Simulation summary

Within PET-OMat-S (machine-learned potential), Nb6Mo5Cu (Immm) is found to have a Voigt–Reuss–Hill shear modulus of 63.27 GPa, an aggregate Young's modulus Y (VRH) of 171.6 GPa, a ν_VRH of 0.356, a longitudinal acoustic velocity (polycrystalline average) of 5.578 km/s, a polycrystalline shear wave velocity of 2.636 km/s and an elastic Debye temperature θD of 345.3 K.